Task: estimate the DFT-PBEsol result for ordered Si<sub>0.75</sub>Ge<sub>0.25</sub>O<sub>2</sub> [R-3, #148] (biaxially strained by +3% in the (0001) plane).
Answer: conduction-band effective mass 0.36 mₑ

Task: estimate the r²SCAN+rVV10 result for ordered W<sub>0.5</sub>Mo<sub>0.5</sub>S<sub>2</sub> [Pmma, #51] (external pressure of 1 GPa).
Answer: conduction-band effective mass 0.61 mₑ

Task: estimate the DFT-PBEsol result for TiFeBiPbO<sub>6</sub> [Imm2, #44].
Answer: conduction-band effective mass 1.44 mₑ

Task: estimate the PW91 result for ZrGeSi<sub>2</sub>O<sub>8</sub> [C2, #5].
Answer: conduction-band effective mass 0.74 mₑ

Q: What does DFT-PBE give for LaYNb2O8 [C2] (+6.75% shear strain between [100] and [010])?
A: The conduction-band effective mass is 1.37 mₑ.

Task: estimate the DFT-PBE result for ordered AlP<sub>0.25</sub>As<sub>0.75</sub> [Pmm2, #25] (biaxially strained by +2.25% in the (001) plane).
Answer: conduction-band effective mass 0.34 mₑ

Q: What does PBE+D3(BJ) give for α-Bi<sub>2</sub>SeO<sub>5</sub> [Aem2, #39] (+0.5% uniaxial deformation along [001])?
A: The conduction-band effective mass is 0.63 mₑ.

Task: estimate the DFT (LDA) result for Sn<sub>2</sub>F<sub>3</sub>I [Cmcm, #63] (remark: doubtful).
Answer: conduction-band effective mass 0.57 mₑ

Q: What does DFT-PBE give for cubic TiCaO<sub>3</sub>?
A: The conduction-band effective mass is 0.55 mₑ.

Task: estimate the DFT-PBEsol result for ordered Cd<sub>0.5</sub>Hg<sub>0.5</sub>S [Cm, #8] (-1% uniaxial deformation along [100]) (remark: doubtful: the gap is so narrow that the bands may be inverted).
Answer: conduction-band effective mass 0.04 mₑ

Q: What does DFT (r2SCAN) give for LaTaO<sub>4</sub> (lanthanum tantalum oxide) [P2/c, #13] (-1% uniaxial deformation along [001])?
A: The conduction-band effective mass is 1.59 mₑ.

Q: What does DFT-PBE give for ZnSiN<sub>2</sub> [R3m, #160]?
A: The conduction-band effective mass is 0.23 mₑ.